Calculated properties

1. amorphous InGaZnO4 quenched at 3 K/ps, nearest metal to an H on metal at interstitial H (charge -1): LAK on r²SCAN geometries (remark: such values missed their lab check; a learned potential made the glass; most sites include a lasting rearrangement of the glass; most sites probably have a lower form) mean absolute ⁶⁷Zn quadrupolar coupling constant C_Q over 15 sites where that atom is Zn 19.6 MHz, lowest absolute value of C_Q(⁶⁷Zn) across 15 Zn-occupied sites 6.2 MHz, unsigned ⁶⁷Zn QCC (C_Q), max. over 15 Zn sites 36.5 MHz, SD (1σ) of abs(C_Q) for ⁶⁷Zn over 15 Zn sites 9.8 MHz, size of the quadrupole coupling C_Q of ⁶⁷Zn (mean over the 10 sites where it's bonded to 3 O and 1 H) 20.2 MHz, size of the quadrupole coupling C_Q of ⁶⁷Zn (mean over the 5 sites where it's bonded to 4 O and 1 H) 18.5 MHz